Simulation summary

Within PET-MAD-S 1.6 (machine-learned potential), the La3Au2Ag3 (10-10) surface (P-62m) (12.9 Å thick film) is found to have a surface energy of 1.12 J/m2.